## orthorhombic ordered W0.5Mo0.5 (Cmme, No. 67), +0.75% biaxial strain parallel to (001)
PBEsol results
longest distance from W to its first shell of neighbours: 2.740 Å
strain normal to the (001) plane: -0.685 %